Computed values

## a layer of atomic O on the Al/Rh-terminated RhAl(110) surface, 10.6 O atoms/nm²
RPBE on rescaled rev-vdW-DF2 geometries results
remark: the same calculation in rev-vdW-DF2 missed its lab check on pure metals; the layer reconstructs the surface, and other reconstructions may be lower
mean adsorption energy per O atom (O taken from gaseous H2O minus H2, negative if exothermic): -0.15 eV